Computed values

YNi2B2C (I4/mmm), (100) surface, 5.3 Å film by PBEsol => density of states within about 0.2 eV of the Fermi energy 0.507 states/eV per atom
Co<sub>2</sub>Cu<sub>3</sub>Ti<sub>3</sub>(10-10) (P-62m, #189), 16.8 Å film by PBEsol => density of states within about 0.2 eV of the Fermi energy 0.793 states/eV per atom